Q: What does r2SCAN+rVV10 give for Ni substituting for Pt (next to 3 Co, 3 Cu and 6 Pt) in Co2Pt2Cu3 (R3m) (12.5% Ni)?
A: The electronic DOS in a window of about ±0.4 eV centered on the Fermi energy is 0.653 states/eV per atom, the DOS spin polarization near EF is -47.05 %, the net spin magnetization integrated over the cell is 16.77 μ_B and the maximum local spin moment is 2.065 μ_B.

Q: What does AM05 give for a neutral vacancy on the Si sublattice (site 2 of 6) in C₂Ge₅Si₆Sn (P1) (simulation box of 28 atoms)?
A: The electronic DOS in a window of about ±0.4 eV centered on the Fermi energy is 0.220 states/eV per atom.